First-principles data

| compound | case | functional | remark | result |
|---|---|---|---|---|
| Ag segregated at the Σ7 (321)[-111] symmetric tilt grain boundary in fcc Cu | 1 solute atom per 0.96 nm² | RPBE | only its sign in r2SCAN was checked against measurements | Rice-Wang change in the work of separation per solute atom (negative if embrittling) (solute left where the cleavage finds it) -0.03 eV |
| Zn at the Σ7 (321)/[-111] symmetric tilt GB in bcc Mo | 1 solute atom per 0.93 nm² | r²SCAN | only its sign was checked against measurements | Rice-Wang change in the work of separation per solute atom (negative if embrittling) (solute at its most stable site on either fracture surface) -0.70 eV; change in the work of separation per area (solute at its most stable site on either fracture surface) -0.12 J/m² |